Calculated properties

formula; symmetry; system; method; remark; result
Pb2ScTaO6; P4/mmm; -; vdW-DF-C09; doubtful: it includes the strain energy of another functional's geometry; E_f -2.61 eV atom⁻¹
Mo4V9; #166; -; PET-OMat-S (machine-learned potential); -; bulk elastic modulus 198 GPa
GaZnCu2Te4; #82; [100] axis strained uniaxially by -0.5%; r2SCAN meta-GGA; -; "cell parameter a 5.978 Å; unit-cell parameter c 12.04 Å; density ρ 5.964 g/cm³; mean distance to the closest neighbouring atom 2.572 Å; distance from zinc to the closest atom in its first coordination shell 2.633 Å; first-shell Zn bond distance (max.) 2.634 Å"
VAu3S3Te; #160; -; OFR2; doubtful; CBM effective mass 1.93 m_e
FeBi2O6; Pnnm; -; LDA+U; -; net magnetization 0.28 μB per atom
Na4C4P3N; #42; C2 ordering; MACE-MPA-0 (machine-learned potential); doubtful: it relaxed to a cell whose proportions differ from the given one's by over 8%; energy relative to the Fmm2 ordering -0.091 meV atom⁻¹
AlTlFe; #107; -; HSE06 hybrid DFT; -; calculated bandgap energy 0.00 eV
TlVN2; Fd-3m; -; PET-MAD-S 1.6 (machine-learned potential); without LO-TO splitting; highest Γ-point phonon frequency 1032 cm^-1
PtIr8; #139; -; GFN1-xTB (tight binding); -; "G_VRH 78.26 GPa; VRH Young's modulus 206.7 GPa; elastic stiffness constant C11 289.7 GPa; elastic stiffness constant C12 142.2 GPa; elastic stiffness constant C13 137.5 GPa; elastic stiffness constant C33 315.4 GPa"
Ga2CdAu2La; #164; [0001] axis strained uniaxially by +3%; mBEEF; -; N(E) within ~0.2 eV of EF 0.475 states/eV per atom
WAs; #109; -; HISS+SOC; -; "N(E) within ~0.2 eV of EF 0.438 states/eV per atom; mean Fermi velocity ⟨vF⟩ 5.294 10⁵ m/s"
Pt2HfSSe5; #156; -; r2SCAN meta-GGA; doubtful: it includes the strain energy of another functional's geometry; E_f -0.81 eV atom⁻¹
Co2Zn2SnSi; Amm2; -; GGA-PBEsol; -; calculated bandgap energy 0.00 eV
Hf5Mn4Co; P4/mmm; on the lattice of Hf5Ru4Co; HSE06 hybrid DFT; -; net magnetization 0.79 μB per atom
FePdPt2Ni4; P-4m2; -; r2SCAN meta-GGA; -; E_f -0.14 eV atom⁻¹
Al3Co4Si; #146; sheared by +5.4% between the [1-100] and [0001] axes; r²SCAN+rVV10; -; "N(E) within ~0.2 eV of EF 0.739 states/eV per atom; strain energy 11.18 meV atom⁻¹; shear stress 5.716 GPa"
In8Pb2AsP3; Pm; -; GGA-PBEsol; -; "N(E) within ~0.4 eV of EF 0.324 states/eV per atom; G_VRH 26.93 GPa; VRH Young's modulus 69.01 GPa; Poisson's ratio (Hill) 0.281; polycrystalline longitudinal sound velocity 3.488 km s⁻¹; polycrystalline transverse sound velocity 1.924 km s⁻¹"
Zn3Ru2Y; #191; -; GGA-PBEsol; -; bulk elastic modulus 141 GPa
AsO2; #15; -; M06-HF; -; calculated bandgap energy 10.15 eV
NiTiSi4; #22; -; HSE06 hybrid DFT; -; calculated bandgap energy 0.00 eV
Sr4SiGe3; Cm; -; r2SCAN meta-GGA; -; volume per atom 28.5 Å³ per atom
Cd6BeSe7; #146; -; GGA-PBEsol; -; CBM effective mass 0.08 m_e
Sn2C3; R3m; at 2 GPa; WC; -; calculated bandgap energy 0.00 eV
TaHfCr2C2N2; #12; -; SevenNet-0 (machine-learned potential); -; volume per atom 10.1 Å³ per atom